First-principles data

Within r2SCAN, strontium ruthenium oxide (SrRuO₃) (P2₁/m) (evaluated at temperature T = 600 K) is found to have a median speed (heat carriers along the best direction) of 2.6 km/s and a median lifetime (heat carriers along the best direction) of 2.5 ps.
Within r2SCAN, yttrium scandium oxide (YScO₃) (Imma) (remark: has imaginary modes; without LO-TO splitting) is found to have a top optical phonon of 704 cm-1.
Holes in Rh6Sn5B2 (P-62m) was studied in HSE06+SOC, where its Seebeck coefficient at 600 K (doping 1e+18 per cm³) equals 6 μV/K, its Seebeck coefficient at 600 K (doping 1e+19 per cm³) equals 6 μV/K, its Seebeck coefficient at 600 K (doping 1e+20 per cm³) equals 6 μV/K and its Seebeck coefficient at 600 K (doping 1e+21 per cm³) equals 8 μV/K.
Holes in CuNdOTe (P4/nmm) was studied in HSE06, where its Seebeck coefficient at 300 K (doping 1e+18 per cm³) equals 581 μV/K, its Seebeck coefficient at 300 K (doping 1e+19 per cm³) equals 384 μV/K, its Seebeck coefficient at 300 K (doping 1e+20 per cm³) equals 194 μV/K and its Seebeck coefficient at 300 K (doping 1e+21 per cm³) equals 51 μV/K.
CuInSSe (I2₁2₁2₁) was studied in r2SCAN+SOC (remark: The undoped crystal's own electrons and holes change the coefficient by 10 μV/K or more up to 10¹⁸ per cm³ at 300 K, up to 10¹⁹ at 600 K and up to 10²⁰ at 900 K, and the second set's often at heavier doping and lower temperature too. Those values, of which some even have their sign reversed, hang on the gap, and on giving electrons and holes the same relaxation time. r2SCAN usually makes a gap too narrow. HSE06 gives these bands a gap of 0.97 eV), where its undoped conductivity over relaxation time (300 K) equals 0.036 ×10¹⁸ per Ω m s, its undoped conductivity over relaxation time (600 K) equals 0.57 ×10¹⁸ per Ω m s and its undoped conductivity over relaxation time (900 K) equals 1.7 ×10¹⁸ per Ω m s.
GeInTe₃ (R3̄) was studied in r2SCAN+rVV10 and r2SCAN, where its mean longitudinal polar phonon equals 16 meV.
Within r2SCAN+rVV10, orthorhombic PdSe₂ (evaluated at temperature T = 300 K) is found to have a median free path (heat carriers) of 46 nm, a median speed (heat carriers) of 2.2 km/s and a median lifetime (heat carriers) of 20 ps.
Within r2SCAN, Ca4RuO6 (R-3c) (at 300 K) is found to have a median free path (heat carriers) of 22 nm, a median speed (heat carriers) of 3.5 km/s and a median lifetime (heat carriers) of 4.8 ps.
beta-O₇P₂Zn₂ was studied in r2SCAN, where its static permittivity equals 14.3. In the lab, O7P2Zn2 (α, C2/c) shows a static permittivity of 7.5 (ceramic, at microwave frequencies, sintered at 875 C for 2 h).
intermetallic Li₅Tl₂ (R3̄m) was studied in PBEsol+SOC, where its phonon-limited resistivity at 300 K equals 23.0 μΩ cm.
Within r2SCAN, the Al 2p core level of LuAu3Al7 (R-3c) (reference: aluminium, in space group 225) is found to have a binding energy from the Fermi level of 72.73 eV, a binding energy shift of 0.03 eV, an initial state part of the shift of -0.13 eV and a screening part of the shift of 0.16 eV.
Within HSE06+SOC, holes in BiSb₃Te₆ (Cm) is found to have a Seebeck coefficient at 600 K (doping 1e+18 per cm³) of 59 μV/K, a Seebeck coefficient at 600 K (doping 1e+19 per cm³) of 194 μV/K, a Seebeck coefficient at 600 K (doping 1e+20 per cm³) of 173 μV/K and a Seebeck coefficient at 600 K (doping 1e+21 per cm³) of 39 μV/K.
Within r2SCAN+SOC, holes in Cu₂HgS₂SnTe₂ (C2) (remark: The undoped crystal's own electrons and holes change the coefficient by 10 μV/K or more up to 10¹⁹ per cm³ at 300 K, up to 10²⁰ at 600 K and up to 10²⁰ at 900 K, and the second set's often at heavier doping and lower temperature too. Those values, of which some even have their sign reversed, hang on the gap, and on giving electrons and holes the same relaxation time. r2SCAN usually makes a gap too narrow. HSE06 gives these bands a gap of 0.51 eV) is found to have a highest power factor over relaxation time (300 K) of 12 ×10¹⁰ W/(m K² s), a highest power factor over relaxation time (600 K) of 38 ×10¹⁰ W/(m K² s) and a highest power factor over relaxation time (900 K) of 60 ×10¹⁰ W/(m K² s).
Within r2SCAN+U, zinc nickel fluoride (ZnNiF₄) (Cmmm) is found to have a rms displacement at 298 K (F, a) of 0.107 Å, a rms displacement at 298 K (F, b) of 0.107 Å and a rms displacement at 298 K (F, c) of 0.087 Å.
PbCl2-type BaBrCl (Pnma) was studied in r2SCAN+rVV10 and r2SCAN, where its strongest infrared line equals 110 cm-1, its strongest infrared line's intensity equals 85.6 km/mol, its total infrared intensity equals 358 km/mol and its highest polar longitudinal frequency equals 189 cm-1.
Within r2SCAN, the Ag 3d core level of AgCu₂PS₄ (Pmn2₁) (reference: silver, in space group 225) is found to have a binding energy from the valence band top of 367.97 eV, a binding energy shift of -0.33 eV, an initial state part of the shift of -1.16 eV and a screening part of the shift of 0.84 eV.